First-principles data

When InGa6P5As2 in R3m is calculated with HSE06, the atomic volume is 22 Å³ per atom.

When ScTiIrGa in P4mm, #99 is calculated with HSE06, the atomic volume is 17 Å³ per atom.